DFT results

Compound & Space group & Theory & Remark & Energy per atom referenced to the C2/m structure [meV atom⁻¹] \\
\hline
monoclinic HfO2 & P21/c & MACE-MPA-0 (machine-learned potential) & - & -46.08 \\
As2SeTe2 & R-3m & PBE+D3 & doubtful: it includes the strain energy of another functional's geometry & -92.44 \\